We ran r2SCAN+rVV10 on orthorhombic mercury(II) oxide and found that its net magnetization is 0.00 μB per atom.
We ran DFT-r2SCAN on diopside (calcium magnesium metasilicate) and found that its net magnetization is 0.00 μB per atom.
We ran r2SCAN+rVV10 on YPt3S4 (Pm-3n) and found that its net magnetization is 0.00 μB per atom.
We ran r2SCAN+rVV10 on TlPb2BrCl6 (P21/c) and found that its net magnetization is 0.00 μB per atom.
When Be(OH)2 (Cmc21) is calculated with r2SCAN+rVV10, the net magnetization is 0.00 μB per atom.
We ran r2SCAN+rVV10 on Zr2CdC (P63/mmc) and found that its net magnetization is 0.00 μB per atom.
When PrMg2 (Fd-3m) is calculated with DFT-r2SCAN (remark: 4f moments left out), the net magnetization is 0.00 μB per atom.
When OsZn2H6 (Fm-3m) is calculated with DFT-r2SCAN, the net magnetization is 0.00 μB per atom.
When Cs2PdBr4 (cesium tetrabromopalladate(II)) (I4/mmm) is calculated with r2SCAN+rVV10, the net magnetization is 0.00 μB per atom.
We ran DFT-PBE on fluorite-type lead(IV) oxide and found that its net magnetization is 0.00 μB per atom.
When Sc2CBr2 (P-3m1) is calculated with optB86b-vdW, the net magnetization is 0.00 μB per atom.
When PbPtF6 (R-3) is calculated with optB86b-vdW, the net magnetization is 0.00 μB per atom.
When CdSiP2 (cadmium silicon phosphide) (I-42d) is calculated with r2SCAN+rVV10, the net magnetization is 0.00 μB per atom.
We ran DFT-r2SCAN on NpOTe (P4/nmm) (remark: the magnetic order is undecided) and found that its net magnetization is 0.00 μB per atom.
When Y2Re2Al (Cmce) is calculated with DFT-r2SCAN, the net magnetization is 0.00 μB per atom.
When Ba2NiF6 (I4/mmm) is calculated with r2SCAN+U, the net magnetization is 0.00 μB per atom.